Computed values

At the rev-vdW-DF2 level, orthorhombic ordered Sn0.5Ge0.5Te2 (No. 36) (under biaxial strain of +0.75% in the (010) plane) shows a density of states within about 0.4 eV of the Fermi level of 0.454 states/eV per atom.
At the r²SCAN+D3(BJ) level, monoclinic Se3Cl2 (No. 14) (uniaxially strained by +1.2% along [100]) shows an electron effective mass of 0.97 electron masses.
At the DFT-r2SCAN level, monoclinic TiTaC2 (titanium tantalum carbide) (No. 10) shows a density of states within about 0.4 eV of the Fermi level of 0.272 states/eV per atom.
At the DFT-HSE06 level, zinc-blende AlSb (remark: doubtful: the k-points may have missed a band edge, or a crossing of bands) shows a calculated band gap of 1.8 eV. In experiments on it, the band gap is 1.6 eV (zincblende, 0 K).
According to DFT-PBEsol, orthorhombic MgTiH3 (magnesium titanium hydride) (No. 63) has a volume of 9 Å³ per atom.
According to DFT (LDA), monoclinic Li4InVO6 (lithium indium vanadium oxide) (No. 8) (remark: doubtful) has a hole mass (harmonic mean over directions) of 2.308 m_e.
According to DFT-PBEsol, monoclinic CaPbZrTiO6 (No. 6) ((010) biaxial strain, ε∥ = +3%, ε⊥ = 0) has a calculated band gap of 2.9 eV.
According to DFT-PBE, tetragonal intermetallic W2AuAl5 (No. 123) (at a pressure of 10 GPa) has a density of states within about 0.2 eV of the Fermi level of 0.196 states/eV per atom.
According to SevenNet-l3i5 (machine-learned potential), TiSnS4 (Imma) (remark: without LO-TO splitting) has a highest zone-center phonon of 327 cm⁻¹.
At the MACE-MPA-0 (machine-learned potential) level, orthorhombic K2OsCl4Br2 (No. 44) (at a pressure of 2 GPa) shows a volume of 27 Å³ per atom.
At the MACE-MPA-0 (machine-learned potential) level, Li3TlTe3 (Pm-3m) (+1% biaxial strain in the (111) plane, other dimensions held) shows an energy relative to the unstrained cell of 1.234 meV/atom and a mean in-plane stress, positive in tension of 0.607 GPa.
According to DFT-PBE, hexagonal intermetallic NiPt (No. 187) has a volume of 14 Å³ per atom.
According to PET-OMat-S (machine-learned potential), monoclinic RuCoPd2Si8 (ruthenium cobalt palladium silicide) (No. 10) (remark: doubtful: it relaxed to a cell whose proportions differ from the given one's by over 8%) has a volume of 15 Å³ per atom.
According to MACE-MPA-0 (machine-learned potential), tetragonal In6GaBN8 (No. 111) has a volume of 14 Å³ per atom.
At the DFT-PBEsol level, orthorhombic ordered Hf0.5Ti0.5Si (No. 65) (at a pressure of 10 GPa) shows a longest distance from Si to its first shell of neighbours of 2.894 Å and a change in volume of -6.359 %.
According to DFT-PBE, cubic La2RuMnO6 (lanthanum ruthenium manganese oxide) (No. 225) has a density of states within about 0.2 eV of the Fermi level of 0.289 states/eV per atom, a spin polarisation near the Fermi level of -24.62 % and a largest spin moment on one atom of 2.818 μB.